According to HSE06 hybrid DFT, orthorhombic perovskite CrCaO3 (remark: not the ground state; doubtful) has a calculated bandgap of 1.5 eV.